First-principles data

| Compound | Symmetry | Theory | Result |
|---|---|---|---|
| CdO2Sr | #62 | rMGGAC | electron effective mass 0.31 m0 |
| ordered Ba2.5Sr0.5BPO3 | #187 | r²SCAN+D3(BJ) | average volume per atom 21 A^3/atom |